DFT results

## Al5W (P6_322), (C_i + V_Al) complex, Al vacancy at the 6g site
DFT (PBEsol) results
remark: not checked against measurements
formation energy relative to that of C's most stable site (extreme Al-rich limit, where a native defect costs no energy): 1.18 eV
formation energy relative to that of C's most stable site (extreme W-rich limit, where a native defect costs no energy): 0.69 eV
formation energy relative to that of C's most stable site (chemical potentials midway between their two extremes): 0.93 eV